Simulation summary

Q: What does PBEsol give for the (10-10) surface of Sr2CaO3 (space group P-3m1) (12.3 Å film)?
A: The E_vac − E_VBM is 3.08 eV.

Q: What does r2SCAN give for a (11-20) slab of Pb3SSe2 (space group P-3m1) (4.3 Å film)?
A: The E_vac − E_VBM is 4.94 eV.

Task: estimate the r2SCAN result for a (100) slab of matlockite-type CeClO (4.0 Å film).
Answer: E_vac − E_VBM 3.83 eV

Q: What does PBEsol give for a 2D sheet of Hf2S2SeTe?
A: The E_vac − E_VBM is 5.28 eV.

Task: estimate the r2SCAN result for a (10-10) slab of F6LiOs (space group R-3) (4.6 Å film).
Answer: E_vac − E_VBM 7.99 eV

Task: estimate the LDA result for a (11-20) slab of AlAs4BGa2 (space group R3m) (3.9 Å film).
Answer: E_vac − E_VBM 5.49 eV

Task: estimate the HSE06 result for a (100) slab of CCl2Eu2N2 (space group C2/m) (9.4 Å film).
Answer: E_vac − E_VBM 2.96 eV

Task: estimate the HISS result for a (11-20) slab of BaBiCu (space group P-6m2) (11.6 Å film).
Answer: E_vac − E_VBM 3.61 eV

Task: estimate the r2SCAN result for the (100) surface of Ca3HfZr2N6 (space group C2/m) (7.0 Å film).
Answer: E_vac − E_VBM 3.31 eV

Task: estimate the PBEsol result for a (110) slab of Pb3Se2Te (space group P2/m) (3.8 Å film).
Answer: E_vac − E_VBM 4.26 eV

Q: What does HSE03 give for a 2D sheet of As2SeTe2 (space group R-3m) (3 layers)?
A: The E_vac − E_VBM is 4.93 eV.

Q: What does HSEsol give for a (11-20) slab of CrKO6Os (space group P312) (10.2 Å film) (remark: not the ground state; doubtful: this k-mesh is coarse for a metal)?
A: The E_vac − E_VBM is 6.45 eV.

Task: estimate the r2SCAN result for a (001) slab of As2La3P (space group Immm) (12.9 Å film).
Answer: E_vac − E_VBM 3.49 eV

Q: What does TASK give for a (010) slab of CuGeNO (space group Pmc21) (13.5 Å film)?
A: The E_vac − E_VBM is 5.24 eV.

Q: What does HSE06 give for the (11-20) surface of BaSrZn2Sn2 (space group P-3m1) (9.2 Å film) (remark: doubtful: the cells may differ in a second way, such as a distortion that only some of them made, so their differences needn't come from the stated change)?
A: The E_vac − E_VBM is 3.28 eV.

Q: What does HSE06+D3 give for a 2D sheet of STeW (space group Pm) (2 layers)?
A: The E_vac − E_VBM is 5.25 eV.